DFT results

alpha-gallium(III) nitride, B_{N} defect, 1×10²⁰ defects per cm³ in the -1 charge state, 1 unpaired spin each, without phonon-carrier scattering, isotropic average by HSE06 (partly with r2SCAN force constants) + T-matrix and Boltzmann transport (remark: the same calculation in r2SCAN missed its lab check on dopants that give free carriers; the defect's scattering is probably a little low; leaves out scattering by the defect's spin or reorientation; the change in the bonds probably reaches beyond the atoms calculated; from a small supercell, whose images affect the defect strongly) => κL reduction at 300 K 61 %, added lattice thermal resistivity Δ(1/κL) at 300 K 6.5 m K/kW
bixbyite In2O3 (space group Ia-3), Co on In's site, S6-symmetric In site, charge +1, 1 unpaired electron, no free-carrier scattering, 1e20 defects/cm³ by HSE06 (partly with r2SCAN force constants) + T-matrix and Boltzmann transport (remark: the same calculation in r2SCAN missed its lab check on dopants that give free carriers; the defect's scattering is probably a little low; leaves out scattering by the defect's spin or reorientation; the change in the bonds probably reaches beyond the atoms calculated) => κL reduction at 300 K 6.0 %, added lattice thermal resistivity Δ(1/κL) at 300 K 5.0 m K/kW
β-trisilicon tetranitride (space group P6₃/m), Se_{N} defect, N 2c site on the threefold axis, -1 charge state, free-carrier scattering neglected, defect concentration 1 × 10²⁰ cm⁻³, directionally averaged by HSE06 (partly with r2SCAN force constants) + T-matrix and Boltzmann transport (remark: the same calculation in r2SCAN missed its lab check on dopants that give free carriers; the defect's scattering is probably a little low; may not be converged in the phonon mesh; this method makes the pure crystal's conductivity far too high; a defect's relative effect may be much too large) => κL reduction at 300 K 64 %
rock-salt magnesia, Znᵢ defect, charge state 0, 1×10²⁰ defects per cm³ by r2SCAN + T-matrix and Boltzmann transport (remark: this method missed its lab check) => κL reduction at 300 K 45 %, added lattice thermal resistivity Δ(1/κL) at 300 K 15 m K/kW
3C-carborundum, Sn_{C} defect, 1 × 10^20 defects per cm^3, each with charge +3 and 3 unpaired electrons, no phonon scattering by free carriers by PBEsol (partly with r2SCAN force constants) + T-matrix and Boltzmann transport (remark: the same calculation in r2SCAN missed its lab check on dopants that give free carriers; the defect's scattering is probably a little low; leaves out scattering by the defect's spin or reorientation; may not be converged in the phonon mesh; from a small supercell, whose images affect the defect strongly) => κL reduction at 300 K 67 %, added lattice thermal resistivity Δ(1/κL) at 300 K 4.1 m K/kW